Calculated properties

HSE06 on r2SCAN geometries run on amorphous multicomponent oxide with In, Ga and Zn cations in a mole ratio of 5:1:6, In atom (neighbours O at 2.09, 2.11, 2.25 and 2.26 Å; H at 1.82 Å; nearest metal Zn at 2.86 Å; 1.82 Å from the defect) at an O vacancy with one H 2.4 Å away (charge -1; as H on metal; the missing O was bonded to 1 In and 2 Zn; the metals nearest to the vacant site are Zn at 1.5 Å, Zn at 1.6 Å, In at 2.4 Å, Zn at 2.8 Å and Zn at 2.9 Å) (remark: such values missed their lab check, which had only other elements; a learned potential made the glass; it may ionize in a larger cell; metals trap two of the electrons, and in HSE06 such forms are almost never as stable as charge +1) finished: ¹¹⁵In NQCC (C_Q) = 304 MHz, EFG tensor asymmetry = 0.69
RPBE ΔSCF on r2SCAN+rVV10 geometries run on clean NiSi(010) surface (indexed in Pnma with b as the shortest axis), C atom (bonded to H, 2 C and Co, and to Ni of the surface) of intact adsorbed CoCp2, adsorption density 0.89 nm⁻² (remark: its lab check passed, but had no case like this; the thin slab distorts; the surface is metastable, as it has a lower form; partly dissociated, with a bond stretched by over 18%; a bond of the surface opens) finished: C 1s core-level binding energy (CLBE, Fermi-level reference, aligned to one measured peak) = 284.62 eV
G0W0@ωB97X-D3(BJ)//ωB97X-D3(BJ) run on gaseous AlH2(iPr), name: dihydrido(isopropyl)aluminium (remark: not checked against measurements) finished: binding energy of occupied level 8 counted down from the HOMO, degenerate levels counted once = 15.3 eV, binding energy of occupied level 9 counted down from the HOMO, degenerate levels counted once = 15.6 eV, binding energy of occupied level 10 counted down from the HOMO, degenerate levels counted once = 19.1 eV, binding energy of occupied level 11 counted down from the HOMO, degenerate levels counted once = 22.3 eV, binding energy of occupied level 12 counted down from the HOMO, degenerate levels counted once = 24.6 eV
rev-vdW-DF2 on r2SCAN+rVV10 geometries run on glassy LaAlO3, reaction La-O + HBr → La-Br + H-O of one molecule with one La-O bond, bond length 2.32 Å, site chosen for a low product, attacked atom La (6 O), leaving atom O (4 La, at 108°, 112° and 126° to the bond) (remark: the same calculation in r2SCAN+rVV10 missed its lab check on reaction energies; a learned potential made the glass; other bonds change too; the search is unsure in glasses with a metal; the molecule falls apart with no barrier; the attacked bond doesn't fully break) finished: reaction energy ΔE referenced to the isolated molecule and the bare glass, negative if favorable = -1.04 eV
r2SCAN+rVV10 run on N2O on the bare palladium (111) surface, molecular adsorption, coverage 0.95 nm⁻² finished: net Bader charge of the adsorbate = -0.05 e, adsorbate-induced work-function shift, Δφ = -0.26 eV
DFT-HSE06 run on BN [F-43m], Mg on B's site next to Si on B's site, in its lowest form at each charge (remark: not checked against measurements) finished: lowest diagonal component of the elastic dipole tensor in its principal axes, for charge state +1 and a Fermi level at the valence band edge (positive if it swells the crystal) = 37.3 eV, intermediate principal value of the elastic dipole tensor (positive = expansive) for charge state +1, Fermi level at the VBM = 43.4 eV, elastic dipole tensor, max. principal value (q = +1, E_F at VBM, > 0 for expansion) = 44.0 eV
transition-state theory with Eckart tunneling on r2SCAN-D4//ωB97X-D3(BJ) run on the gas-phase ligand exchange Cu(acac)2 + Si2H6 → CuH(acac) + CH3C(O)CHC(CH3)OSiH2SiH3, acac: acetylacetonate (remark: not checked against measurements; a lower saddle may exist) finished: log10(k_∞/cm³ molecule⁻¹ s⁻¹) at 100 °C = -25.9, log10(k_∞/cm³ molecule⁻¹ s⁻¹) at 200 °C = -23.5, log10(k_∞/cm³ molecule⁻¹ s⁻¹) at 300 °C = -22.0, log10(k_∞/cm³ molecule⁻¹ s⁻¹) at 400 °C = -20.9
r2SCAN on r2SCAN+rVV10 geometries run on organosilicate glass (SiCOH) with one methyl group to each Si (modelled as Si22C22O33H66), reaction Si-CH3 + H2S → Si-SH + CH4 of one molecule with one Si-CH3 bond, at one 1.84 Å bond picked for a low transition state, with the attacked Si bonded to 3 O and 1 C, and the leaving C to 3 H and 1 Si at angles of 111°, 111° and 112° to the bond (remark: not checked against measurements; the glass is a bond-switching model) finished: pre-reactive complex energy relative to the separated reactants (free molecule and empty glass) = -0.18 eV
DFT-r2SCAN run on amorphous Ga-Zn oxide (Ga:Zn = 2:1), Ga atom (bonded to 4 O; 3.80 Å from the defect) at an O vacancy holding two H (charge +2; as one H on metal and a hydroxyl; the missing O was bonded to 2 Ga and 1 Zn; nearest metals Zn at 1.7 Å, Ga at 1.8 Å, Ga at 3.1 Å, Ga at 3.3 Å and Ga at 3.3 Å) (remark: not checked against measurements; a learned potential made the glass; includes a lasting rearrangement of the glass; without the cell's charged background, about 0.2 eV higher per unit of positive charge; with the core hole its sign may differ) finished: initial-state chemical shift of the Ga 1s binding energy from its mean in the defect-free film = 0.63 eV, initial-state Ga 1s core-level binding energy shift relative to the same atom in the defect-free structure = 0.09 eV
rev-vdW-DF2 run on CH3Cl on the mixed hafnium/nitrogen-terminated HfN (100) surface finished: ZPE change on adsorption = 0.01 eV, net Bader charge of the adsorbate = -0.10 e, work function change upon adsorption at one adsorbate per 1.03 nm² = -0.32 eV, highest harmonic wavenumber of the adsorbate = 3077 cm^-1
DFT-HSE06 run on Zn2SnO4 [P4122], interstitial Si (remark: the guest may have taken a host atom's site; this charge state isn't settled) finished: shortest Si–O separation, defect charge +4 = 1.78 angstrom
PBEsol on HSE06 geometries run on C-type yttrium oxide, defect pair of calcium on the yttrium site and zirconium on the yttrium site, charge +1, spin 1/2, on the Y site with 6 O at a mean 2.28 Å and the Y site with 6 O at a mean 2.28 Å, about C1 symmetry, nucleus: Ca with 6 O at 2.34 to 2.50 Å, part of the defect, 2.5 Å from the atom with the most spin (remark: the isotropic part lacks core polarization) finished: ⁴³Ca Fermi contact coupling = 0.75 MHz, anisotropic ⁴³Ca hyperfine constant b (A∥ = a + 2b) = -0.32 MHz
DD-PBE0 run on interstitial hydrogen in low-density amorphous InGaZnO4 (5.24 g/cm³), E_F at CBM, ½H2 as reference state, 168-atom structure no. 3 (remark: a learned potential made the glass; the activation energy is too high, to judge by measurements) finished: E_f + E_m (lowest formation energy, long-range migration barrier), q = +1 = 0.54 eV
r2SCAN on r2SCAN+rVV10 geometries run on Br-doped 2H-WSe2 (P63/mmc) with 1% of Se sites substituted (3.2×10²⁰ cm⁻³), layered bulk, periodic dopants (q = 0), undoped r2SCAN+rVV10 cell, w/o SOC (remark: the same calculation in HSE06 missed its lab check) finished: optical mass m_opt of the unperturbed host bands filled to the same electron concentration = 0.544 m_0, unscreened free-carrier plasma energy from rigid filling of the undoped host's conduction bands to the same electron concentration = 0.904 eV
r2SCAN+rVV10//rev-vdW-DF2 run on reaction Ni(CH2CHCH2)(Cp)* → Ni(CH2CHCH2)* + (Cp)* on Al/Ni-terminated NiAl(110) precovered with 5.3 CH3 per nm², in-plane cell area 0.94 nm² (remark: the same calculation in rev-vdW-DF2 missed its lab check on clean surfaces' barriers; the saddle has no imaginary mode on a rigid slab; a lower path may have been missed; DFT didn't follow the whole path) finished: activation energy from the adsorbed reactant = 1.21 eV, TS energy vs. gas-phase reactant = 0.49 eV
r2SCAN+rVV10//rev-vdW-DF2 run on loss of one Cl atom from adsorbed MoOCl4 to the Mo(321) surface, leaving MoOCl3* and Cl*, at a chlorine precoverage of 7.2 atoms per nm², in-plane cell area 1.11 nm² (remark: the same calculation in rev-vdW-DF2 missed its lab check on clean surfaces' barriers; an adsorbed state may be short-lived; it may split as it lands; the saddle has no imaginary mode on a rigid slab; the layer rearranges into a higher form than its reference, and a lower one may exist) finished: activation energy from the adsorbed reactant = 0.08 eV
harmonic transition-state theory on r2SCAN+rVV10//rev-vdW-DF2 run on the reaction AlHF2* → AlF2* + H* on Pt(111) (remark: the same calculation in rev-vdW-DF2 missed its lab check on barriers; the saddle is mainly another motion than the bond's breaking) finished: log10 of the forward rate constant in s⁻¹ at 200 °C = 12.5, log10 of the forward rate constant in s⁻¹ at 300 °C = 12.6, log10 of the forward rate constant in s⁻¹ at 400 °C = 12.6, log10(k_rev/s⁻¹) at 300 °C, per site at unit coverages = -3.1, reactive sticking coefficient at 300 °C (log10) = 0.0
LAK on r2SCAN geometries run on amorphous InGaO_x (In/Ga = 3/1), O atom (bonded to 4 In; to 3 In without the defect; 3.54 Å from the defect) at an O vacancy with one H 3.6 Å away (charge -1; as H on metal; the missing O was bonded to 3 In and 1 Ga; the metals nearest to the vacant site are Ga at 1.3 Å, In at 1.7 Å, In at 2.6 Å, In at 2.6 Å and In at 3.7 Å) (remark: such values missed their lab check; a learned potential made the glass; metals trap two of the electrons, and in HSE06 such forms are almost never as stable as charge +1) finished: NQCC C_Q for ¹⁷O = -2.48 MHz
HISS run on hydrogen interstitial (H_i) in a-In-Ga-Zn-O with In:Ga:Zn = 2:3:1, E_F at CBM, ½H2 as reference state, 174-atom structure no. 3 (remark: a learned potential made the glass; not checked against measurements; includes a lasting rearrangement of the glass) finished: formation energy of a hydroxyl with two nearby trapped electrons at the most stable site in charge state -1 = -0.39 eV
DFT-PBEsol run on Ruddlesden-Popper phase Ca4Ti3O10, (001) film at +2% biaxial strain, space group Pc, the ideal Ruddlesden-Popper cell's axes a ≤ b (remark: the same calculation in PBEsol on the r2SCAN+rVV10 structure missed its lab check; the Ruddlesden-Popper cell can't hold tilts that may lower it) finished: ε_∞ along a = 5.37, bb component of the electronic dielectric tensor = 5.37, electronic (ion-clamped) permittivity along c = 5.34
DFT-PBEsol run on clean (111) surface of iridium, band of the symmetric Ir-O stretch of O bonded to three Ir (one mode per cell) at the reacting site after the step MoO2Cl2 → MoOCl2* + O*, in-plane cell area of 1.0 nm² (remark: the product may have lower forms) finished: mean internuclear distance r of the bonds taking part in the stretch = 2.045 angstrom
LAK with a full core hole on r2SCAN geometries run on amorphous InZnO_x (In/Zn = 2/1), O atom (neighbours Zn at 1.89 Å (which has 4 O), In at 2.16 Å (6 O), In at 2.21 Å (6 O)), defect-free, melt-quenched sample 6, broadened by 1 eV, energy scale aligned to the experimental peak of ZnO (remark: such values missed their lab check; a learned potential made the glass) finished: O K-edge XANES onset energy at σ = 0.25 Mb = 530.92 eV, normalized first moment of the O K-edge XAS spectrum over 528–548 eV = 538.37 eV, 1st peak energy in O K-XANES (of 3 peaks) = 532.8 eV, O K-edge absorption peak energy (2nd of 3 peaks) = 537.3 eV, O K-edge absorption peak energy (3rd of 3 peaks) = 541.6 eV
r2SCAN+rVV10 on rescaled r2SCAN geometries run on vanadium disilicide [P6_222, no. 180], N bound to the Si vacancy, vacancy creation plus N insertion beside 1 Si and 3 V, NH3 dissociating to supply N and give off H2, removed Si at the pure element's chemical potential (remark: not checked against measurements) finished: solution energy without ZPE correction = 3.53 eV, heat of solution with the ZPE correction calculated in r2SCAN = 3.10 eV
r2SCAN+rVV10 run on β-Si3N4(0001) surface with 6.0 NH2/nm² and 6.0 NH/nm², reaction Ga-N-H* + TiCl4 → Ga-N-TiCl3* + HCl (next cycle's ligand exchange; following N-H* + GaMe3 → N-GaMe2* + CH4 and then N-GaMe2* + NH3 → N-GaMe(NH2)* + CH4 and then N-GaMe(NH2)* + NH3 → N-Ga(NH2)2* + CH4; the grafted Ga is bonded to one N and one NH2 of the surface), in-plane supercell area of 1.50 nm² finished: zero-point vibrational energy (ZPVE) correction to the barrier from the adsorbed state = 0.00 eV, vibrational zero-point contribution to the saddle-point energy relative to the reactants at infinite separation = 0.03 eV, ZPE contribution to the adsorption energy of the intact reactant = 0.03 eV, zero-point energy correction to the reaction energy (separated reactants to separated products) = -0.17 eV